The (100) surface of KNaSmTaO5 (space group P4/nmm) (11.3 Å film) was studied in r²SCAN, where its magnetization M equals 0.56 Bohr magnetons per atom.